Calculated properties

MGGAC predicts that the (101) surface of Mn2GeSe4 (I-42m) (15.2 Å film) (remark: not the ground state) has a calculated electronic band gap of 1.35 eV. v2-sregTM predicts that Ga₂HfY₂(100) (P4/mbm, #127) (d_slab = 10.9 Å) has a calculated electronic band gap of 0.00 eV. HSE06 predicts that Bi₂SnBa₂(001) (Immm, #71) (d_slab = 15.3 Å) has a calculated electronic band gap of 0.00 eV. rMS-RPBEl predicts that Ca2MoAgO6 (C2/m) has a calculated electronic band gap of 0.00 eV. PBEsol gives Ag₅Se(101̄0) (P6̄2m, #189) (d_slab = 17.5 Å) a calculated electronic band gap of 0.00 eV. HSE06 gives ordered ZnSe₀.₂Te₀.₈(010) (Cm, #8) (d_slab = 4.2 Å) a calculated electronic band gap of 3.30 eV. LDA predicts that ordered MgAs₀.₅Sb₁.₅ (Cmc2₁, #36) has a calculated electronic band gap of 0.00 eV. PBEsol predicts that Bi₂HgSn₂(100) (P1̄, #2) (d_slab = 4.4 Å) has a calculated electronic band gap of 0.00 eV. GAM predicts that Hg₂Yb(101̄1) (P6/mmm, #191) (d_slab = 10.6 Å) (remark: 4f levels left out) has a calculated electronic band gap of 0.00 eV. HISS predicts that GaInSSe(100) (Pmn2₁, #31) (d_slab = 5.8 Å) has a calculated electronic band gap of 1.39 eV. TASK predicts that a thin film exposing the (110) face of Al₂NiTa (roughly 8 angstroms thick, using the ordered phase's crystallographic axes) has a calculated electronic band gap of 0.00 eV. PBEsol+SOC predicts that FeRb₂H₄ (I4/mmm, #139) has a calculated electronic band gap of 0.00 eV. BEEF-vdW predicts that Zr₃ScY₂N₆(010) (C2/m, #12) (d_slab = 14.7 Å) has a calculated electronic band gap of 0.00 eV. LDA predicts that a sheet of MnNb2S6 (C2/m) (2 layers) (remark: not the ground state) has a calculated electronic band gap of 0.00 eV. r2SCAN+rVV10 gives FeZr₃N (Cmcm, #63) a calculated electronic band gap of 0.00 eV. HISS predicts that RbGdSe2 (R-3m) has a calculated electronic band gap of 2.86 eV.